Computed values

When rock salt GaN with Zn on 25% of the cation sites and Ge on 25% of the cation sites (stress-free, one quasi-random Ga24Zn12Ge12N48 cell) is calculated with r²SCAN (remark: not checked against measurements), the a-axis length is 4.239 Å.
We ran r2SCAN+rVV10 on the etch step *Ta + *OH + HF(g) → *Ta-F + H2O(g) (HF turning OH into H2O) on a-Ta2O5 (4.7 OH/nm²) (site Ta initially bonded to O at 1.90, 1.90, 1.90, 2.04, 2.09 and 2.10 Å, 1.27 nm² cell) (remark: not checked against measurements; a higher saddle may lie on the way; one patch of a glass that a learned potential made; the saddle covers only a later part of the step; the saddle covers only part of the step; the surface is metastable, as it has a lower form) and found that its reverse activation energy relative to the adsorbed products is 0.35 eV.
When one Ne atom in amorphous phase of Al2SiO5 (at one cell's bottleneck, in a ring of 2 Al, 3 Si and 5 O atoms, centred 1.62 Å from the nearest atom of the undisturbed glass, closest contact Ne to O 2.20 Å) is calculated with PBE0-D3(BJ) on r2SCAN+rVV10 geometries (remark: not checked against measurements; a learned potential made the glass), the energy barrier for permeation from the gas phase to the highest saddle point on the most favourable path through the glass is 1.82 eV and the diffusion activation energy ED (maximum along the most favourable pathway through the glass, measured from the most stable site) is 1.65 eV.
When the removal of one surface atom as SiBr4(g) on β-Si3N4(10-10) after N → 3 Br substitution at 1.5 sites/nm² on the clean surface (surface area of 1.32 nm² per cell) is calculated with rev-vdW-DF2//r2SCAN+rVV10 (remark: not checked against measurements; a rebuilt layer, which a real surface needn't reach; an upper bound), the E_removal (easiest site found, any ligands from the surface) is 8.69 eV.
We ran r²SCAN on cleavage on the (10-10) plane of Ti2AlC (P63/mmc) (MAX-phase structure, a corrugated cut whose sides interlock by 0.88 Å, with Al outermost on both sides) (remark: r2SCAN probably overstates the clean faces' magnetism; this cut was chosen for its relaxed work, and a flat one may break fewer bonds) and found that its maximum local magnetic moment at large rigid separation is 0.18 Bohr magnetons.
When one impact of a neutral 25 eV Ne atom on Si(100)-(2×1) with F-saturated dimers (1 F on each dimer Si) (perpendicular incidence, path 1.31 Å from one Si lying 2.5 Å below the top and 0.63 Å from a second Si lying 3.9 Å below the top, slab temperature 0 K) is calculated with RPBE on r2SCAN geometries (remark: not checked against measurements; not converged with the k-mesh; one trajectory, not a mean), the irreversible energy change: relaxed slab with the Ne and all ejecta at rest, over the untouched slab and the free projectile is 6.82 eV.
We ran r2SCAN+rVV10 on rev-vdW-DF2 geometries on an ordered monolayer of the alkyne C6H10 (R-C≡CH → RCC* + ½ H2, R = butyl) on bare Ta(110) (4.35 molecules per nm², 1 per cell) (remark: this kind of calculation missed its lab check; such changes were mostly too negative) and found that its work-function modification Δϕ due to the coating is -1.10 eV.
We ran optB88-vdW//rev-vdW-DF2 on the reaction Ru(acac)3* → Ru(acac)2* + acac* on Ru(10-15) precovered with 5.9 NH per nm² (1.69 nm² cell, acac: acetylacetonate) (remark: the same calculation in rev-vdW-DF2 missed its lab check on clean surfaces' barriers; the layer rearranges into a higher form than its reference, and a lower one may exist; the search may have missed a lower arrangement of the layer) and found that its forward barrier Ea,fwd, referenced to the adsorbed reactant is 0.33 eV and its ETS relative to the gas-phase reactant is -2.29 eV.
When a free-standing (001) film of 6 cation layers cut from polar orthorhombic (Pca21) HfO2 (polar axis c, with 2 H2O taken up on each face per 26 Å² cell, faces named by its polarization as cut) is calculated with PBEsol on r2SCAN+rVV10 geometries (remark: not checked against measurements; the film left that phase as it relaxed, and what it became depends on the search), the surface excess energy per unit area relative to the parent crystal and gaseous H2O at 0 K, averaged over both sides is -0.234 J/m^2 and the formation energy relative to monoclinic P21/c bulk and gas-phase H2O at 0 K is -3.7 meV per cation.
When the removal of one surface atom as LaBr3(g) on hexagonal La2O3(0001) with 11.6 HBr nm⁻² adsorbed on the initially clean surface (surface area of 1.20 nm² per cell) is calculated with r2SCAN+rVV10 (remark: not checked against measurements; a rebuilt layer, which a real surface needn't reach; an upper bound), the E_removal (easiest site found, any ligands from the surface) is 6.08 eV.
We ran DD-r2SCAN on a nitrogen–vacancy defect pair (N_O–v_Zn) in wurtzite zinc monoxide (P6_3mc) (μ_tot(q = -1) = 2 μB, μ_tot(q = -2) = 1 μB) (remark: one charge is never the lowest (negative U); such barriers missed their lab check, and real ones can be far lower) and found that its ΔEb for electron capture, q = -1 (classical, from potential energy curves along the configuration coordinate) is 0.03 eV, its Marcus electron-capture barrier, q = -1 is 0.08 eV and its Eb (Marcus), hole capture, q = -2 is 0.28 eV.
We ran r²SCAN on a Ga atom (bonded to 4 O; 2.89 Å from the defect) at an O vacancy with one H 2.6 Å away (charge -1; as H on metal; the missing O was bonded to 1 In and 2 Ga; the metals nearest to the vacant site are Ga at 1.4 Å, In at 1.9 Å, Ga at 2.1 Å, Zn at 3.1 Å and Ga at 3.4 Å) in amorphous In-Ga-Zn-O (In:Ga:Zn = 1:4:1) (remark: such values missed their lab check; a learned potential made the glass; metals trap two of the electrons, and in HSE06 such forms are almost never as stable as charge +1) and found that its ⁷¹Ga QCC (C_Q) is 15.5 MHz and its EFG tensor asymmetry is 0.69.
When SiH3CH3* on Si-terminated PtSi(011) (b < a < c) at a preadsorbed Si coverage of 15.8 nm⁻² (in-plane cell area 1.58 nm²) is calculated with optB88-vdW//rev-vdW-DF2 (remark: the same calculation in rev-vdW-DF2 missed its lab check on clean surfaces; the search may have missed a lower arrangement of the layer), the adsorption energy E_ads (negative = bound) is -0.42 eV and the change in adsorbate binding energy from the clean surface (positive = weakened, negative = strengthened) is -0.04 eV.
We ran harmonic transition-state theory on RPBE//rev-vdW-DF2 on the reaction Al(dmap)(CH3)* → Al(CH3)* + dmap* on Al-terminated Ni2Al3(10-11) (dmap: 1-dimethylamino-2-propoxide) (remark: DFT didn't follow the whole path) and found that its log10(k1/s⁻¹), forward step, T = 200 °C is 2.1, its log10(k1/s⁻¹), forward step, T = 300 °C is 3.9, its log10(k1/s⁻¹), forward step, T = 400 °C is 5.2 and its log₁₀(k_−1/s⁻¹), reverse step, per site with θ = 1 for each reacting adsorbate, T = 300 °C is 1.0.
We ran rev-vdW-DF2//r2SCAN+rVV10 on the reaction HI(g) → I(surface) + 1/2 H2(g) on germanium (100) surface, initially bare with p(2×2) buckled dimers, with 3.1 × 10¹⁴ I atoms/cm² adsorbed (surface area of 1.28 nm² per cell) (remark: r2SCAN+rVV10 missed its lab check on metals) and found that its average ΔE of reaction over the coverage range from zero to the present coverage is -1.46 eV.
When the aqueous cleavage of the In-O bond of In(OH)2(H2O)-OGa(OH)2(H2O) (a cluster model of an oxide of In, Ga, Zn or Sn, such as IGZO or ITO) by H2O2 (keeping its O-O bond) (3 additional explicit water molecules, 1 M etchant, pathway in which the metal first binds the incoming group) is calculated with ωB97M-V/C-PCM//B3LYP-D4 (remark: this method missed its lab check; includes the metal's uptake of water; the metal may hold too few waters; forms with a further bridge, which can be much lower, were left out), the ΔG of the product complex vs. separated reactants (25 °C) is -38.0 kJ mol⁻¹.